First-principles data

aqueous oxidation of the Si-As bond of SiF3-AsH2 (a cluster model of arsenic-doped silicon) by HO2⁻, 1 M etchant, +3 explicit H2O, multi-step oxidation by LC-ωPBE-D3(BJ)/SMD//B3LYP-D4 (remark: this method missed its lab check) -> Δ‡G at 25 °C (greatest increase from the reactants or any preceding local minimum) 65.8 kJ/mol, common logarithm of the transition-state theory (TST) rate per bond per second in 1 molar etchant at 25 °C 1.3